Calculated properties

Formula & Space group & Method & Bulk density of states at the Fermi energy [states/(eV atom)] \\
\hline
HfN & Fm-3m & RPBE on rescaled r2SCAN geometries & 0.315 \\